HSE06@PBE gives a sheet of AgAlCl4 (space group C2/m) (1 layer) an electron affinity of 2.80 eV. DFT-PBEsol gives a (11-20)-oriented surface of Al2CS (space group R3m) (5.2 Å film) an electron affinity of 4.44 eV. rSCAN gives a two-dimensional structure of platinum(IV) sulfide (PtS2) an electron affinity of 4.72 eV. DFT-HSE06 predicts that a two-dimensional structure of HfSSe (space group P3m1) (4 layers) (remark: doubtful) has an electron affinity of 4.83 eV. DFT-PBEsol gives the (11-20) surface of B2NP (space group R3m) (8.7 Å film) an electron affinity of 4.70 eV. DFT-PBEsol predicts that the (11-20) surface of HfSiC2 (space group P3m1) (8.4 Å film) has an electron affinity of 2.65 eV. DFT (LDA) gives a sheet of In3GaSe3S (space group Pm) (1 layer) an electron affinity of 4.52 eV. DFT (LDA) gives a sheet of BiSbSTe2 (space group R3m) (2 layers) (remark: doubtful) an electron affinity of 4.07 eV. DFT-PBE predicts that a two-dimensional structure of HfSn3Se2S6 has an electron affinity of 5.76 eV. PBE+D3(BJ) gives a sheet of CdCl2 (space group R-3m) (4 layers) an electron affinity of 4.38 eV. DFT (LDA) gives a (001)-oriented surface of MgZnO2 (space group I4_1/amd) (8.6 Å film) an electron affinity of 3.81 eV. SCAN gives a (111)-oriented surface of vacancy-ordered double perovskite rubidium hexachlorotitanate (space group Fm-3m) (17.7 Å film) an electron affinity of 4.55 eV.